Computed values

r²SCAN+rVV10 predicts that erniggliite (Tl2SnAs2S6) has a formation energy from the elements of -0.40 eV per atom.

r2SCAN predicts that a neutral Au vacancy in Ba2PtAu in Amm2 has a change in net magnetic moment per vacancy of 0.00 Bohr magnetons.

r²SCAN+rVV10 predicts that MgGa2SnN4 in Pc, No. 7 has a density ρ of 5.63 g/cc and a cohesive energy of 4.44 eV per atom.

r²SCAN+rVV10 predicts that HgCdPCl in Pmma, No. 51 has a density ρ of 5.74 g/cc, an energy above the convex hull of competing phases of 52 meV atom⁻¹ and a cohesive energy of 2.29 eV per atom.